Calculated properties

compound, system, functional, remark, E_ads of the unreacted molecule (negative = bound) [eV], ΔE_rxn from the separated reactants to the separated products [eV], "reaction energy to the adsorbed product state, referenced to the separated reactants, before desorption [eV]", E_des of the gaseous product [eV]
"dimerized Si(100)-(2×1), θ(H) = 1 ML, one H on every dimer atom", "reaction Si-H* + SiCl4 → Si-SiCl3* + HCl (ligand exchange on a hydrogen-ended surface), 1.18 nm² supercell", rev-vdW-DF2//r2SCAN+rVV10, not checked against measurements, -0.30, 0.35, 0.18, 0.18